{"compound": "YSc3Al4O12", "space_group": "Pm", "method": "rMS-RPBEl", "orientationally averaged effective hole mass (harmonic average) [m_0]": 1.096}
{"compound": "Pd3In(0001) surface", "space_group": "P6_3/mmc", "system": "11.3 Å slab", "method": "r2SCAN+rVV10", "E_vac − E_F [eV]": 4.86}
{"compound": "Fe5Si(010) surface", "space_group": "Cmmm", "system": "5.9 Å slab", "method": "HSEsol", "remark": "doubtful", "E_vac − E_F [eV]": 5.02}
{"compound": "Ga8P6AsSb", "space_group": "Amm2", "system": "neutral Ga vacancy (VGa) (next to 3 P and 1 Sb), simulation box of 32 atoms", "method": "LDA", "calculated largest eigenvalue gap in the neighborhood of the Fermi level [eV]": 0.344, "calculated gap between the highest occupied and lowest unoccupied levels [eV]": 0.000}
{"compound": "YCuBC", "space_group": "P4/nmm", "system": "Ni-on-Cu substitution (NiCu), substitution level 1/8", "method": "PBEsol", "substitutional energy [eV]": -0.57}
{"compound": "ZrNb2Si2C5", "space_group": "P3m1", "system": "Ge-on-C substitution (GeC) (next to 3 Nb and 1 Si), substitution level 1/20", "method": "r2SCAN-L", "D(E) averaged from about 0.4 eV below to about 0.4 eV above E_F [states/eV per atom]": 0.277}
{"compound": "InAl3PAs3", "space_group": "Pmm2", "system": "neutral As-on-P antisite, 32-atom cell", "method": "DD-RSH-CAM", "calculated largest eigenvalue gap in the neighborhood of the Fermi level [eV]": 2.033, "calculated gap between the highest occupied and lowest unoccupied levels [eV]": 2.033}
{"compound": "Co2Ge3O8(100) surface", "space_group": "C2/m", "system": "4.8 Å slab", "method": "r2SCAN+rVV10", "max. atomic spin moment m_s [μ_B]": 2.461}
{"compound": "Pd9ZnBi2", "space_group": "P4/mmm", "method": "HSE06", "D(E) averaged from about 0.4 eV below to about 0.4 eV above E_F [states/eV per atom]": 0.317}
{"compound": "MgZn7O8", "space_group": "R3m", "method": "HSE06", "a [Å]": 3.231, "cell length c [Å]": 63.25}
{"compound": "Ca5Ag", "space_group": "C2/m", "method": "PBEsol", "D(E) averaged from about 0.2 eV below to about 0.2 eV above E_F [states/eV per atom]": 1.105, "VRH shear modulus G [GPa]": 9.40, "Young's modulus (Voigt–Reuss–Hill average) [GPa]": 24.51, "Poisson's ratio ν_H in the Hill approximation": 0.304, "polycrystalline longitudinal sound velocity [km s⁻¹]": 3.708, "transverse sound velocity v_t of the polycrystalline aggregate [km s⁻¹]": 1.968}
{"compound": "RuIrCuAl(110) surface", "space_group": "P4mm", "system": "4.0 Å slab", "method": "r2SCAN+D3(BJ)", "surface formation energy [J/m²]": 2.60}